Computed values

TASK gives Co6PtGe4 (P3m1, trigonal) (+3% biaxial strain in the (0001) plane) a density of states within about 0.4 eV of the Fermi energy of 0.878 states/eV per atom, a spin polarisation of the electronic states near the Fermi level of -64.98 % and a largest atomic spin magnetic moment of 2.010 μ_B.

LDA predicts that Sc5GeSeS4 (C2/m, monoclinic) (+2.4% biaxial strain in the (010) plane) has a density of states within about 0.4 eV of the Fermi energy of 0.244 states/eV per atom.

PBEsol predicts that CdPd5Zn2 (P4_2/mmc, tetragonal) has a density of states within about 0.4 eV of the Fermi energy of 0.363 states/eV per atom and a total energy with respect to the I4/mmm-ordered phase of -27.28 meV atom⁻¹.

LDA gives OsSb6O12 (R-3, rhombohedral) a density of states within about 0.4 eV of the Fermi energy of 0.317 states/eV per atom.

PBEsol gives Mo5Al3 (I4/mcm) (at 4 GPa) a density of states within about 0.4 eV of the Fermi energy of 0.597 states/eV per atom.

HSE06 predicts that Pd5Bi (Cmme, orthorhombic) has a density of states within about 0.4 eV of the Fermi energy of 0.406 states/eV per atom.

LDA gives Mo2Re2SSe7 (Cm, monoclinic) (+1.6% uniaxial strain along [001]) a density of states within about 0.4 eV of the Fermi energy of 0.203 states/eV per atom.

TM gives MgFePdPt (Pmmm, orthorhombic) a density of states within about 0.4 eV of the Fermi energy of 0.575 states/eV per atom, a spin polarisation of the electronic states near the Fermi level of -56.16 % and a largest atomic spin magnetic moment of 3.164 μ_B.

LDA gives NbMoRu2Co2 (Cm, monoclinic) a density of states within about 0.4 eV of the Fermi energy of 1.091 states/eV per atom.

r2SCAN gives Ba3RuFe2O9 (P-3m1) a density of states within about 0.4 eV of the Fermi energy of 0.187 states/eV per atom, a spin polarisation of the electronic states near the Fermi level of 19.67 % and a largest atomic spin magnetic moment of 3.634 μ_B.

optB86b-vdW gives FeNi7B4 (Cmm2, orthorhombic) a density of states within about 0.4 eV of the Fermi energy of 0.709 states/eV per atom, a spin polarisation of the electronic states near the Fermi level of -12.23 % and a largest atomic spin magnetic moment of 1.734 μ_B.

PBEsol predicts that BaCuMnTe3 (P2_1/m, monoclinic) has a density of states within about 0.4 eV of the Fermi energy of 0.456 states/eV per atom, a spin polarisation of the electronic states near the Fermi level of 63.37 % and a largest atomic spin magnetic moment of 3.734 μ_B.